Computed values

quartz (SiO2) (P3221, no. 154), C–K complex (C_O–K_i), charge 0, spin 1/2, about C1 symmetry, nucleus: K with 8 O at 2.48 to 3.01 Å, part of the defect, 4.96 Å from the atom with the most spin by hybrid DFT (HSE06) (remark: the isotropic part lacks core polarization) -> isotropic ³⁹K hyperfine coupling a -0.05 MHz, anisotropic ³⁹K hyperfine constant b (A∥ = a + 2b) 0.03 MHz